DFT results

Calculations on an adlayer of NH on Co/Si-terminated CoSi2(110) (1.21 nm² cell) with rev-vdW-DF2 (remark: not checked against measurements; the surface itself rearranges; the thin slab's top layer has slid) yield an average formation energy per adsorbate at a coverage of 15.7 nm⁻², relative to gas-phase NH<sub>3</sub> and H<sub>2</sub> of -0.10 eV.
With optB88-vdW//rev-vdW-DF2, we obtain for an adsorbed layer of CN on Si-terminated NiSi<sub>2</sub>(111) (simulation cell of 1.15 nm² in the surface plane) (remark: not checked against measurements; the surface itself rearranges; at best metastable in rev-vdW-DF2; lies above a mixture of thinner and denser layers in rev-vdW-DF2) an adlayer formation energy per adsorbate at 9.5 nm⁻², from CH<sub>4</sub>(g), NH<sub>3</sub>(g) and H<sub>2</sub>(g) of 2.76 eV.
With optB88-vdW//rev-vdW-DF2, we obtain for the TiSi(210) slab (bulk axes b < c < a) with a layer of Ti adatoms on its Si-terminated surface (simulation cell of 0.97 nm² in the surface plane) (remark: not checked against measurements; lies above a mixture of thinner and denser layers in rev-vdW-DF2) an E<sub>f</sub> per adsorbate at 4.1 nm⁻² (average, referenced to bulk Ti) of 0.71 eV.
Calculations on adsorbed layer of Rh atoms on Al/Rh-terminated RhAl(110) (simulation cell of 1.01 nm² in the surface plane) with r2SCAN+rVV10//rev-vdW-DF2 (remark: not checked against measurements; lies above a mixture of thinner and denser layers in rev-vdW-DF2) yield an E<sub>f</sub> per adsorbate at 4.0 nm⁻² (average, referenced to bulk Rh) of 0.88 eV, an E<sub>f</sub> per adsorbate at 5.9 nm⁻² (average, referenced to bulk Rh) of 0.82 eV, an E<sub>f</sub> per adsorbate at 7.9 nm⁻² (average, referenced to bulk Rh) of 0.65 eV, an E<sub>f</sub> per adsorbate at 9.9 nm⁻² (average, referenced to bulk Rh) of 0.54 eV, an E<sub>f</sub> per adsorbate at 11.9 nm⁻² (average, referenced to bulk Rh) of 0.45 eV and an E<sub>f</sub> per adsorbate at 13.8 nm⁻² (average, referenced to bulk Rh) of 0.34 eV.
With r2SCAN+rVV10//rev-vdW-DF2, we obtain for an adlayer of WCp on Si-terminated tetragonal WSi2(112) (simulation cell of 1.24 nm² in the surface plane) (remark: not checked against measurements) an E<sub>f</sub> per adsorbate at 0.8 nm⁻² (average, referenced to W(s), CH<sub>4</sub>(g) and H<sub>2</sub>(g)) of 4.37 eV, an E<sub>f</sub> per adsorbate at 1.6 nm⁻² (average, referenced to W(s), CH<sub>4</sub>(g) and H<sub>2</sub>(g)) of 4.38 eV, an E<sub>f</sub> per adsorbate at 2.4 nm⁻² (average, referenced to W(s), CH<sub>4</sub>(g) and H<sub>2</sub>(g)) of 4.45 eV, an E<sub>f</sub> per adsorbate at 3.2 nm⁻² (average, referenced to W(s), CH<sub>4</sub>(g) and H<sub>2</sub>(g)) of 4.48 eV and an E<sub>f</sub> per adsorbate at 4.0 nm⁻² (average, referenced to W(s), CH<sub>4</sub>(g) and H<sub>2</sub>(g)) of 5.08 eV.
Calculations on an adlayer of dmpd on Ru(10-15) (1.69 nm² cell, dmpd: 2,4-dimethylpentadienyl) with rev-vdW-DF2 (remark: not checked against measurements; a forced packing, past saturation) yield an average formation energy per adsorbate at a coverage of 3.0 nm⁻², relative to gas-phase CH<sub>4</sub> and H<sub>2</sub> of 5.00 eV.
With rev-vdW-DF2, we obtain for an adlayer of CH3O on Rh(211) (1.07 nm² cell) (remark: the surface itself rearranges) an adlayer formation energy per adsorbate at 10.3 nm⁻², from CH<sub>4</sub>(g), H<sub>2</sub>O(g) and H<sub>2</sub>(g) of 1.23 eV.
Calculations on an adlayer of PtCp on Si-terminated PtSi(011) (axes b < a < c) (simulation cell of 1.58 nm² in the surface plane) with rev-vdW-DF2 (remark: not checked against measurements; lies above a mixture of thinner and denser layers in rev-vdW-DF2) yield an E<sub>f</sub> per adsorbate at 1.3 nm⁻² (average, referenced to Pt(s), CH<sub>4</sub>(g) and H<sub>2</sub>(g)) of 5.18 eV.